Within r2SCAN, of the electrons alone, at long wavelengths, LiY3SiSe6S (P63) is found to have a n_max − n_min of 0.028 and a refractive index n of 2.746.